DFT results

monoclinic TlF3·H2O (space group C2/m); r2SCAN+rVV10; net moment: 0.00 μB/atom
ThSn2S4 (space group I4/mmm); HSE06+D3; net moment: 0.00 μB/atom
trigonal Al2BeC2 (space group P3m1); r2SCAN; volume: 9.2 Å³/atom
ZnGe2I6 (space group P-3m1); r2SCAN+rVV10; bulk modulus: 19 GPa
NaSc6N2 (space group P3); r2SCAN; volume: 20.5 Å³/atom
hexagonal Ge3KO9Ta (space group P-6c2); r2SCAN; density: 4.47 g/cm³; cohesive energy: 5.49 eV/atom
cubic Al4CoPt3 (space group Im-3m), (321) surface plane; r2SCAN; surface energy: 1.53 J/m2
CsZr3Te2 (space group P4/nmm), scheme: MBD-FI, parts: layers; HSE06+TS (remark: unreliable with an alkali metal); exfoliation energy in HSE06+TS: 36.4 meV/Å²